Calculated properties

Crystal	Symmetry	Case	Functional	Remark	Result
Hf4Si3Ge	Pmm2	-	r2SCAN+SOC	-	formation energy per atom -0.51 eV/atom
Sr3OSe2	P-3m1, trigonal	-	MS2	doubtful: it includes the strain energy of another functional's geometry	formation energy per atom -2.24 eV/atom
KCu2VO4	I-42m	-	SevenNet-l3i5 (machine-learned potential)	-	wavenumber of the lowest-lying optical phonon at the Brillouin zone centre (negative if imaginary) -41.96 cm^-1
ZnIn2SnN4	I-4, tetragonal	-	WC	-	calculated bandgap 0.00 eV
RbK3Na2P2	P3m1, trigonal	at the lattice parameters of RbK3Na2As2	LC-ωPBE	-	calculated minimum direct energy gap 5.024 eV
Ti2Ni2GeSi	P4mm, tetragonal	-	DFT-r2SCAN	doubtful	basal-plane resistivity due to electron-phonon scattering at room temperature 36.78 μΩ-cm; phonon-limited resistivity along the c axis at room temperature 44.66 μΩ-cm; electron-phonon interaction constant lambda 0.155; electronic MFP λe (T = 300 K) 8.767 nm
BeZnSi2As4	I-4, tetragonal	-	N12	-	formation energy per atom -0.15 eV/atom
Rh3Cd2Sb	P-3m1, trigonal	-	vdW-DF-cx	doubtful: it includes the strain energy of another functional's geometry	formation energy per atom -0.24 eV/atom